Calculated properties

MAX-phase CGaTa₂, aluminum-on-tantalum substitution (Al_Ta), 1 in every 16 substituted by WC → near-Fermi-level density of states (DOS, window half-width ≈ 0.4 eV) 0.337 states/eV per atom
monoclinic GeIn₂SnTe₄ in P2/m, monoclinic, neutral germanium-on-indium antisite defect (Ge_In) (site 2 of 2), 32-atom supercell, elemental reference states by HSE (remark: doubtful: it includes the strain energy of another functional's geometry) → formation energy E_f 0.62 eV
rock-salt MgSe by PBEsol+SOC → computed largest gap near E_F 1.613 eV, computed occupied-unoccupied gap 1.613 eV [experimental value: MgSe (zinc blende, F-43m): band gap 4.05 eV (300 K)]
monoclinic Au₅In in P2/m, monoclinic by LDA (remark: doubtful: it includes the strain energy of another functional's geometry) → ΔE_f -0.07 eV/atom
Si2CGe in Pmc21, neutral Si vacancy (site 4 of 4), 32-atom cell by r²SCAN → max. displacement of host atoms 0.431 Å
monoclinic Cd₂N₃Ta in C2/m, monoclinic by GGA-PBEsol → average distance from Cd to its 6 nearest neighbors 2.433 Å
cubic CuPdScSn in F4̄3m, cubic, neutral palladium-on-copper antisite defect (Pd_Cu), 32-atom supercell, elemental reference states by r²SCAN → formation energy E_f -0.94 eV
monoclinic CdHg₂O₆Zn₃ in Cm, monoclinic by HSE → ΔE_f -0.93 eV/atom